Simulation summary

Compound, Case, Theory, Remark, "ΔE_seg,FS from substitutional bulk Ru, solute in as-cleaved position, negative if bound [eV]"
Ge at the Σ13 (31-40)[0001] symmetric tilt grain boundary in hcp Ru, areal solute density 1/0.83 nm⁻², r2SCAN, not checked against measurements; the host has moments that may be an artifact, -2.30